DFT results

## Li3YAs2 (P-3m1), constrained to the Li3AcAs2 lattice
r²SCAN results
directionally averaged hole effective mass (harmonic mean): 0.321 mₑ

## Hf4NbCrN6 (Amm2)
PBEsol results
remark: without LO-TO splitting
maximum zone-center phonon frequency (no LO-TO splitting): 689 cm⁻¹

## RhAgPtNiAl4 (Pmmm)
HSE12s results
volume per atom: 13.8 Å³ per atom

## La2GaAl2Ge (P-6m2)
PBEsol results
mean density of states in a window of roughly ±0.2 eV centred on EF: 0.436 states/eV per atom

## YAlSi2 (P-3m1)
LDA results
remark: without LO-TO splitting
maximum zone-center phonon frequency (no LO-TO splitting): 404 cm⁻¹

## C10H4Br4N2 (Cc), under an applied pressure of 6 GPa
HSE06+D3(BJ) results
remark: without LO-TO splitting
maximum zone-center phonon frequency (no LO-TO splitting): 3294 cm⁻¹

## ordered ZnSn0.5Ge0.5N2 (Pmn21), under biaxial strain of +0.75% in the (010) plane
WC results
calculated Eg: 0.77 eV

## MgPd3Cu2 (P-3m1), +3% biaxial strain in the (10-10) plane
r²SCAN results
unit-cell parameter c: 5.406 Å
crystal density: 9.095 g cm⁻³
average nearest-neighbor distance: 2.592 Å
distance from copper to the closest atom in its first coordination shell: 2.583 Å
maximum first-shell bond length around copper: 2.766 Å
out-of-plane strain ε⊥ for the (10-10) orientation: -2.622 %

## CdS (cadmium monosulfide) (P63mc), initial space group P63mc
PBEsol results
relative energy vs. the P3m1 polymorph: -0.84 meV per atom

## CS2 (carbon bisulfide) (P42/mnm)
LDA results
remark: doubtful
directionally averaged hole effective mass (harmonic mean): 0.953 mₑ

## K2SBr3F3 (Fmm2)
HSE06 results
calculated smallest direct gap: 2.718 eV
median energy of optical excitations: 7.311 eV

## InBi2Te4 (R-3m), ordered R-3m structure with 40% unlike-atom pairs
r2SCAN+D3(BJ) results
mean density of states in a window of roughly ±0.4 eV centred on EF: 0.320 states/eV per atom

## Ca2C3 (Pnnm)
PBEsol results
volume per atom: 16.6 Å³ per atom

## Hf2TaPdSi4 (Pmm2)
MACE-MPA-0 (machine-learned potential) results
lowest zone-center optical phonon frequency (negative if imaginary): 17.81 cm⁻¹

## ordered In0.8Ga0.2As (R-3m)
MACE-MPA-0 (machine-learned potential) results
volume per atom: 22.5 Å³ per atom

## AgCu4NiSn2 (Pm), under biaxial strain of +2% in the (010) plane
r²SCAN results
unit-cell edge length a: 5.597 Å
b-axis length: 4.258 Å
unit-cell parameter c: 5.642 Å
crystal density: 9.152 g cm⁻³
average nearest-neighbor distance: 2.602 Å
distance from silver to the closest atom in its first coordination shell: 2.648 Å